Relaxed structures from a DFT study of the step O-H* + MoO2Cl2 → O-MoO2Cl* + HCl on hydroxylated monoclinic HfO2(001), with 7.6 bridging OH per nm²

They can include metastable forms, forms that only their symmetry keeps from distorting, and reference structures, such as a clean host or a free molecule. Many lattices were held, and may come from another functional. Learned potentials proposed many of the starting structures, and made any amorphous part.

A slab (1 Cl, 15 H, 32 Hf, 1 Mo and 74 O atoms), relaxed in r2SCAN+rVV10 with the first 36 atoms held:
123
Lattice="10.179 0 0 0 10.3684 0 0 0 23" pbc="T T F"
H 3.292 1.962 4.75
H 8.381 1.962 4.751
H 3.289 7.146 4.75
H 8.379 7.145 4.75
O 3.831 1.323 5.223
O 8.92 1.323 5.223
O 3.829 6.508 5.222
O 8.919 6.507 5.222
H 0.565 0.193 5.391
H 5.654 0.192 5.391
H 0.564 5.377 5.39
H 5.653 5.374 5.393
O 4.339 3.886 5.525
O 9.429 3.885 5.525
O 4.34 9.069 5.524
O 9.429 9.069 5.524
O 1.188 0.791 5.85
O 6.277 0.791 5.849
O 1.187 5.975 5.849
O 6.276 5.973 5.85
Hf 2.993 4.966 6.441
Hf 8.083 4.966 6.441
Hf 2.994 10.15 6.441
Hf 8.083 10.15 6.441
Hf 5.069 2.405 6.675
Hf 10.159 2.406 6.674
Hf 5.069 7.59 6.674
Hf 10.158 7.59 6.674
O 1.733 3.438 6.968
O 6.823 3.437 6.968
O 1.733 8.621 6.968
O 6.823 8.621 6.968
O 3.591 1.225 7.779
O 8.681 1.225 7.779
O 3.591 6.409 7.778
O 8.681 6.409 7.778
O 4.034 3.885 8.053
O 9.125 3.887 8.052
O 4.034 9.072 8.058
O 9.124 9.072 8.064
O 0.81 1.646 8.587
O 5.9 1.648 8.581
O 0.813 6.833 8.578
O 5.901 6.834 8.579
Hf 2.464 2.772 8.945
Hf 7.555 2.769 8.942
Hf 2.461 7.962 8.949
Hf 7.552 7.958 8.947
Hf 4.699 0.217 9.4
Hf 9.793 0.214 9.415
Hf 4.695 5.4 9.396
Hf 9.789 5.402 9.393
O 1.298 4.263 9.682
O 6.386 4.259 9.678
O 1.303 9.448 9.7
O 6.4 9.462 9.682
O 3.131 1.328 10.346
O 3.124 6.515 10.345
O 8.22 6.512 10.335
O 8.215 1.329 10.361
O 3.616 3.839 10.607
O 8.708 3.839 10.602
O 3.627 9.027 10.62
O 8.711 9.027 10.638
O 0.355 0.89 11.296
O 5.451 0.895 11.28
O 0.359 6.082 11.268
O 5.441 6.074 11.258
Hf 7.149 4.966 11.537
Hf 2.051 4.944 11.557
Hf 2.076 10.136 11.588
Hf 7.133 10.121 11.567
Hf 4.261 2.388 12.007
Hf 9.359 2.398 12.004
Hf 4.271 7.573 12.006
Hf 9.396 7.58 12.019
O 0.842 3.494 12.347
O 6 8.611 12.301
O 5.939 3.523 12.367
O 0.882 8.687 12.367
O 2.716 1.288 12.92
O 2.703 6.463 12.913
O 7.821 6.452 12.896
O 7.771 1.272 12.953
O 3.152 3.947 13.157
O 8.248 3.948 13.151
O 3.203 9.139 13.2
O 8.284 9.116 13.23
O 4.984 1.793 13.965
O 10.025 1.763 13.999
O 5.016 6.858 13.952
O 10.11 6.942 13.986
Hf 6.72 2.797 14.207
Hf 1.654 2.743 14.272
Hf 1.713 7.945 14.283
Hf 6.71 7.922 14.252
Hf 8.864 0.197 14.509
Hf 3.73 5.366 14.533
Hf 8.865 5.406 14.501
Hf 3.781 0.235 14.642
O 5.622 9.526 14.869
O 0.503 4.422 15.045
O 0.452 9.588 15.038
O 5.574 4.399 15.086
O 2.205 1.213 15.405
H 1.096 10.269 15.391
O 7.351 1.19 15.521
H 6.204 5.036 15.482
H 1.134 5.055 15.459
O 2.374 6.434 15.452
O 7.566 6.518 15.46
O 8.051 3.743 15.598
O 2.95 3.76 15.687
O 2.913 8.994 15.726
O 7.942 9.146 15.883
H 3.422 3.147 16.259
H 3.39 8.452 16.365
H 8.362 8.462 16.42
H 8.062 3.552 16.539
O 4.759 0.879 16.595
Mo 6.273 0.009 16.7
Cl 5.555 8.289 17.571
O 7.035 0.455 18.139

A slab (1 Cl, 15 H, 32 Hf, 1 Mo and 74 O atoms), relaxed in rev-vdW-DF2 with the first 36 atoms held:
123
Lattice="10.179 0 0 0 10.3684 0 0 0 23" pbc="T T F"
H 3.292 1.962 4.75
H 8.381 1.962 4.751
H 3.289 7.146 4.75
H 8.379 7.145 4.75
O 3.831 1.323 5.223
O 8.92 1.323 5.223
O 3.829 6.508 5.222
O 8.919 6.507 5.222
H 0.565 0.193 5.391
H 5.654 0.192 5.391
H 0.564 5.377 5.39
H 5.653 5.374 5.393
O 4.339 3.886 5.525
O 9.429 3.885 5.525
O 4.34 9.069 5.524
O 9.429 9.069 5.524
O 1.188 0.791 5.85
O 6.277 0.791 5.849
O 1.187 5.975 5.849
O 6.276 5.973 5.85
Hf 2.993 4.966 6.441
Hf 8.083 4.966 6.441
Hf 2.994 10.15 6.441
Hf 8.083 10.15 6.441
Hf 5.069 2.405 6.675
Hf 10.159 2.406 6.674
Hf 5.069 7.59 6.674
Hf 10.158 7.59 6.674
O 1.733 3.438 6.968
O 6.823 3.437 6.968
O 1.733 8.621 6.968
O 6.823 8.621 6.968
O 3.591 1.225 7.779
O 8.681 1.225 7.779
O 3.591 6.409 7.778
O 8.681 6.409 7.778
O 4.04 3.885 8.067
O 9.131 3.887 8.066
O 4.041 9.072 8.073
O 9.131 9.072 8.079
O 0.815 1.64 8.598
O 5.906 1.641 8.592
O 0.818 6.827 8.589
O 5.906 6.828 8.59
Hf 2.468 2.773 8.964
Hf 7.559 2.77 8.962
Hf 2.464 7.962 8.968
Hf 7.555 7.958 8.966
Hf 4.7 0.219 9.422
Hf 9.796 0.216 9.437
Hf 4.696 5.403 9.418
Hf 9.79 5.403 9.415
O 1.298 4.256 9.715
O 6.385 4.251 9.713
O 1.303 9.441 9.734
O 6.399 9.453 9.716
O 3.129 1.328 10.375
O 8.213 1.328 10.387
O 3.121 6.515 10.373
O 8.218 6.512 10.363
O 3.625 3.838 10.644
O 8.716 3.838 10.639
O 3.636 9.027 10.658
O 8.72 9.026 10.676
O 0.363 0.897 11.328
O 5.459 0.903 11.311
O 0.366 6.089 11.3
O 5.449 6.083 11.29
Hf 2.056 4.942 11.601
Hf 7.154 4.963 11.582
Hf 2.081 10.135 11.633
Hf 7.14 10.12 11.611
Hf 9.361 2.395 12.049
Hf 4.266 2.386 12.054
Hf 4.273 7.572 12.054
Hf 9.4 7.578 12.066
O 0.843 3.503 12.407
O 5.938 3.533 12.429
O 5.999 8.623 12.364
O 0.885 8.695 12.428
O 2.715 1.289 12.977
O 7.771 1.27 13.005
O 2.702 6.462 12.968
O 7.822 6.451 12.951
O 3.161 3.946 13.215
O 8.257 3.947 13.209
O 3.213 9.14 13.263
O 8.293 9.114 13.29
O 4.992 1.785 14.026
O 5.023 6.853 14.009
O 10.115 6.94 14.046
O 10.029 1.761 14.056
Hf 1.658 2.744 14.341
Hf 6.728 2.797 14.278
Hf 6.719 7.922 14.319
Hf 1.719 7.946 14.354
Hf 8.87 0.193 14.581
Hf 3.744 5.357 14.601
Hf 8.876 5.399 14.57
Hf 3.789 0.231 14.715
O 5.625 9.515 14.965
O 0.52 4.427 15.131
O 0.461 9.586 15.122
O 5.596 4.405 15.174
O 2.194 1.198 15.48
H 1.162 5.082 15.529
O 2.373 6.42 15.528
O 7.562 6.506 15.537
H 1.115 10.287 15.467
O 7.356 1.186 15.593
H 6.236 5.058 15.561
O 8.079 3.727 15.675
O 2.979 3.739 15.757
O 2.93 8.981 15.806
O 7.948 9.137 15.97
H 3.442 3.131 16.36
H 3.409 8.439 16.461
H 8.381 8.451 16.513
H 8.11 3.516 16.622
O 4.764 0.899 16.681
Mo 6.279 0.007 16.799
Cl 5.552 8.307 17.702
O 7.065 0.483 18.232

A slab (1 Cl, 15 H, 32 Hf, 1 Mo and 74 O atoms), relaxed in PBEsol with the first 36 atoms held:
123
Lattice="10.179 0 0 0 10.3684 0 0 0 23" pbc="T T F"
H 3.292 1.962 4.75
H 8.381 1.962 4.751
H 3.289 7.146 4.75
H 8.379 7.145 4.75
O 3.831 1.323 5.223
O 8.92 1.323 5.223
O 3.829 6.508 5.222
O 8.919 6.507 5.222
H 0.565 0.193 5.391
H 5.654 0.192 5.391
H 0.564 5.377 5.39
H 5.653 5.374 5.393
O 4.339 3.886 5.525
O 9.429 3.885 5.525
O 4.34 9.069 5.524
O 9.429 9.069 5.524
O 1.188 0.791 5.85
O 6.277 0.791 5.849
O 1.187 5.975 5.849
O 6.276 5.973 5.85
Hf 2.993 4.966 6.441
Hf 8.083 4.966 6.441
Hf 2.994 10.15 6.441
Hf 8.083 10.15 6.441
Hf 5.069 2.405 6.675
Hf 10.159 2.406 6.674
Hf 5.069 7.59 6.674
Hf 10.158 7.59 6.674
O 1.733 3.438 6.968
O 6.823 3.437 6.968
O 1.733 8.621 6.968
O 6.823 8.621 6.968
O 3.591 1.225 7.779
O 8.681 1.225 7.779
O 3.591 6.409 7.778
O 8.681 6.409 7.778
O 4.031 3.889 8.049
O 9.122 3.891 8.049
O 4.031 9.076 8.055
O 9.121 9.077 8.061
O 0.803 1.656 8.59
O 5.895 1.656 8.582
O 0.806 6.843 8.581
O 5.896 6.843 8.58
Hf 2.46 2.783 8.943
Hf 7.551 2.779 8.94
Hf 2.456 7.973 8.947
Hf 7.547 7.969 8.946
Hf 4.689 0.226 9.399
Hf 9.783 0.223 9.413
Hf 4.685 5.41 9.394
Hf 9.778 5.41 9.391
O 1.289 4.273 9.674
O 6.376 4.267 9.672
O 1.293 9.457 9.693
O 6.387 9.467 9.679
O 3.119 1.332 10.346
O 3.112 6.519 10.344
O 8.209 6.517 10.335
O 8.202 1.331 10.36
O 3.602 3.839 10.599
O 8.693 3.838 10.595
O 3.612 9.027 10.613
O 8.695 9.027 10.631
O 0.337 0.884 11.298
O 5.436 0.893 11.279
O 0.339 6.075 11.272
O 5.426 6.073 11.258
Hf 7.134 4.963 11.532
Hf 2.035 4.94 11.55
Hf 2.06 10.132 11.583
Hf 7.118 10.117 11.565
Hf 4.241 2.384 12.003
Hf 9.334 2.39 12
Hf 4.245 7.568 12.003
Hf 9.373 7.576 12.015
O 0.828 3.482 12.332
O 5.977 8.61 12.297
O 5.922 3.519 12.357
O 0.866 8.676 12.354
O 2.695 1.289 12.921
O 2.677 6.463 12.909
O 7.795 6.453 12.893
O 7.746 1.272 12.951
O 3.128 3.951 13.146
O 8.228 3.951 13.143
O 3.176 9.143 13.191
O 8.259 9.121 13.222
O 4.957 1.804 13.966
O 9.989 1.779 13.996
O 4.981 6.867 13.951
O 10.071 6.964 13.99
Hf 6.694 2.809 14.203
Hf 6.679 7.931 14.244
Hf 1.618 2.758 14.26
Hf 1.681 7.96 14.278
Hf 8.835 0.202 14.506
Hf 3.699 5.368 14.523
Hf 8.836 5.412 14.492
Hf 3.743 0.245 14.632
O 5.58 9.529 14.859
O 0.49 4.452 15.018
O 0.436 9.621 15.012
O 5.559 4.423 15.07
H 1.101 10.346 15.331
O 2.141 1.202 15.393
H 1.141 5.132 15.38
H 6.207 5.097 15.421
O 2.315 6.418 15.439
O 7.318 1.194 15.521
O 7.517 6.511 15.456
O 8.034 3.748 15.587
O 2.931 3.75 15.665
O 2.889 8.992 15.712
O 7.895 9.143 15.87
H 3.395 3.129 16.253
H 8.295 8.433 16.409
H 3.405 8.467 16.356
H 7.997 3.597 16.545
O 4.711 0.891 16.576
Mo 6.228 0.013 16.677
Cl 5.486 8.309 17.549
O 6.98 0.431 18.136
